Computed values

Q: What does r2SCAN give for the (130) surface plane of AlGa₂Co (#63)?
A: The work function is 4.44 eV.